Calculated properties

crystal	space group	system	method	remark	energy of substitution [eV]
BeSiSb<sub>2</sub>	I-42d	Al atom occupying a Si lattice site (Al<sub>Si</sub>), 1 in 8	HSE06 hybrid DFT	doubtful: it includes the strain energy of another functional's geometry	-0.05
AgCu4AuSn2	Amm2	Zn substituting for Ag, 1 in 4	r2SCAN meta-GGA	-	-0.17
A15 V3Sn	Pm-3n	Ag substituting for V, 1 in 24	HSE06 hybrid DFT	-	0.98
CdHg3Te4	P-4m2	In substituting for Hg (site 2 of 2), 1 in 12	r2SCAN meta-GGA	-	-0.08
PtTi<sub>3</sub>Si<sub>4</sub>	Pm	Ta atom occupying a Ti lattice site (Ta<sub>Ti</sub>) (site 3 of 3), 1 in 12	r2SCAN meta-GGA	-	0.71
MoP	P3m1	Re substituting for Mo, 1 in 18	HSE06 hybrid DFT	-	0.70
Cu<sub>8</sub>ZrMg<sub>3</sub>	P3m1	Zn atom occupying a Cu lattice site (Zn<sub>Cu</sub>) (site 1 of 4), 1 in 24	DFT (PBEsol)	-	-0.26
BeCsBr<sub>3</sub>	Cmc2<sub>1</sub>	Te atom occupying a Br lattice site (Te<sub>Br</sub>) (next to 2 Be), 1 in 18	r2SCAN meta-GGA	-	2.66
CuSc<sub>4</sub>Te	P2<sub>1</sub>/m	S atom occupying a Te lattice site (S<sub>Te</sub>), 1 in 4	r2SCAN meta-GGA	-	-0.70
AlZn<sub>8</sub>Mg<sub>3</sub>	R3m	Ga atom occupying an Al lattice site (Ga<sub>Al</sub>), 1 in 4	DFT (PBEsol)	-	-0.06
SnKH	P-1	In atom occupying a Sn lattice site (In<sub>Sn</sub>), 1 in 12	vdW-DF-cx	doubtful: it includes the strain energy of another functional's geometry	0.71
Al<sub>2</sub>InC	P6<sub>3</sub>/mmc	Pb atom occupying an In lattice site (Pb<sub>In</sub>), 1 in 8	DFT (PBEsol)	-	0.35